Calculated properties

harmonic transition-state theory on r2SCAN+rVV10//rev-vdW-DF2 predicts that the dissociation of adsorbed Ti(N(CH3)2) into adsorbed Ti and adsorbed N(CH3)2 on N/Ti-terminated TiN(100) (remark: the same calculation in rev-vdW-DF2 missed its lab check on barriers; an earlier saddle may be higher) has a log10 of the forward rate constant in s⁻¹ (200 °C) of -2.1, a log10 of the forward rate constant in s⁻¹ (300 °C) of 0.5, a log10 of the forward rate constant in s⁻¹ (400 °C) of 2.4 and a log10 of the backward rate constant in s⁻¹ (300 °C, per site at unit coverages) of 12.9. harmonic transition-state theory on r2SCAN+rVV10//rev-vdW-DF2 predicts that the reaction cyclo[C(CH(CH3)2)CH(O)CHC(CH3)CHCH]* → cymene* + O* on Ru(0001) (cymene: p-cymene) (remark: the same calculation in rev-vdW-DF2 missed its lab check on barriers) has a log10 of the forward rate constant in s⁻¹ (200 °C) of 6.2, a log10 of the forward rate constant in s⁻¹ (300 °C) of 7.5, a log10 of the forward rate constant in s⁻¹ (400 °C) of 8.4 and a log10 of the backward rate constant in s⁻¹ (300 °C, per site at unit coverages) of -6.9.